Calculated properties

DFT (PBEsol) run on Pd2Ge in P4/nmm, no. 129, -2.4% biaxial strain in the (001) plane finished: volume = 15 Å³ per atom